crystal  system  functional  remark  Mo 3d5/2 core-level binding energy relative to E_F (calibrated against one experimental peak) [eV]  XPS chemical shift of Mo 3d5/2 from the substrate component [eV]
bare Mo(110)  surface Mo atom (bonded to 10 Mo, and to 2 F and N of the adsorbate; 0.1 Å above the adsorbate-free surface's top heavy atom) beside reacted NF3 (split into N (on Mo) and 3 × F (on Mo)), coverage 0.89 per nm²  PBEsol ΔSCF on r²SCAN+rVV10 geometries  its lab check passed, but had no case like this; other products may be lower  228.13  0.23